Calculated properties

| Crystal | Symmetry | Theory | Remark | ΔH_mix relative to LaTa2Si2C (P4/mmm) and LaTa2Ge2C (P4/mmm) [meV/atom] |
|---|---|---|---|---|
| La2Ta4SiGe3C2 | I4mm | optB86b-vdW | doubtful: it includes the strain energy of another functional's geometry | -0.784 |